Computed values

hexagonal cobalt (space group P63/mmc), F_i center, ferromagnetic state, another low-lying configuration, 4-fold Co-coordinated F, offset by 1.49 Å from the nearest ideal Co position by RPBE -> vibrational energy ħω of F in the fixed host (lowest of three modes) 52 meV, vibrational energy ħω of F in the fixed host (middle of three modes) 52 meV, vibrational energy ħω of F in the fixed host (highest of three modes) 56 meV
trigonal divanadium nitride (space group P-31m), F hopping between interstitial positions, at the top of the highest barrier on the 3D diffusion pathway, 5 V and 3 N neighboring F by r2SCAN meta-GGA -> vibrational energy ħω of F in the fixed host (lower of two modes across the path) 73 meV, vibrational energy ħω of F in the fixed host (higher of two modes across the path) 81 meV
cubic cobalt disilicide (space group Fm-3m), F_i center, other low-lying F configuration, 2 Si nearest neighbours, Co atoms displaced from ideal positions, 1.07 Å to nearest ideal Co site by r2SCAN meta-GGA -> vibrational energy ħω of F in the fixed host (lowest of three modes) 27 meV, vibrational energy ħω of F in the fixed host (middle of three modes) 35 meV, vibrational energy ħω of F in the fixed host (highest of three modes) 50 meV